| formula | space group | case | observed | method | conduction band minimum below the vacuum level [eV] |
|---|---|---|---|---|---|
| chalcostibite CuSbS$_2$(100) slab | - | 15.0 Å film | CuSbS2 (Pnma): electron affinity 3.43 eV (XPS) | DFT-r2SCAN | 4.81 |
| 4H-SiC | P63mc | (10-10) surface, 10.7 Å film, hydrogen-capped | - | rev-vdW-DF2 | 2.61 |